First-principles data

Calculations on a neutral vacancy on the Si sublattice in A15 W3Si (Pm-3n, no. 223) (periodic cell with 32 atoms) with DFT-PBEsol yield a density of states N(E) averaged over approximately EF ± 0.4 eV of 0.421 states/eV per atom.

Calculations on Nb on the Zr site in rhombohedral Hf2ZrC2 (R-3m, no. 166) (1 of 7 replaced) with DFT (r2SCAN) yield a density of states N(E) averaged over approximately EF ± 0.4 eV of 0.455 states/eV per atom.

With DFT-PBEsol, we obtain for orthorhombic In3GaTe4 (Cmmm, no. 65) a density of states N(E) averaged over approximately EF ± 0.4 eV of 0.422 states/eV per atom.

Calculations on a neutral Pd-on-Si antisite in Pd8Si2S (P-1) (33-atom cell) with hybrid DFT (HSE06) yield a density of states N(E) averaged over approximately EF ± 0.4 eV of 0.335 states/eV per atom.

With TM, we obtain for orthorhombic Ti3GaC (Cmcm, no. 63) a density of states N(E) averaged over approximately EF ± 0.4 eV of 0.654 states/eV per atom.

Calculations on orthorhombic Mg8Au3Bi2 (Cmmm, no. 65) with HSE12s yield a density of states N(E) averaged over approximately EF ± 0.4 eV of 0.228 states/eV per atom.

Calculations on a neutral vacancy on the Y sublattice in tetragonal Mg2YSnN (P4/mmm, no. 123) (periodic cell with 30 atoms) with hybrid DFT (HSE06) yield a density of states N(E) averaged over approximately EF ± 0.4 eV of 0.228 states/eV per atom.

With DFT-PBEsol, we obtain for Mn substituting for Ru (site 6 of 6) in Ru3IrCo3 (P3m1) (5.56% Mn) a density of states N(E) averaged over approximately EF ± 0.4 eV of 1.072 states/eV per atom, a spin polarization around the Fermi energy of -9.30 % and a maximum local spin moment of 1.728 Bohr magnetons.